Formula	Space group	Method	Result
orthorhombic YPdPt	Cmcm, #63	DFT-r2SCAN	mean Bader basin volume (Y) 14.1 Å³; mean Bader basin volume (Pd) 20.1 Å³; mean Bader basin volume (Pt) 22.6 Å³
orthorhombic SrMg2Pd	Cmcm, #63	DFT-r2SCAN	unscreened plasma energy of free electrons 4.53 eV; least unscreened plasma energy over polarisations 3.52 eV; lowest plasmon 8.95 eV; plasmonic quality −ε1/ε2 at 633 nm 1.4; sunlight absorbed by an opaque piece 28 %; daylight through a 10 nm film 45 %
rhombohedral La3Ni8Ag	R3m, #160	DFT-r2SCAN	mean Bader charge (La) 1.21 e; mean Bader charge (Ni) -0.42 e; mean Bader charge (Ag) -0.27 e
orthorhombic LaTeBr	Pnma, #62	r2SCAN+rVV10	mean Bader charge (La) 1.84 e; mean Bader charge (Te) -1.11 e; mean Bader charge (Br) -0.73 e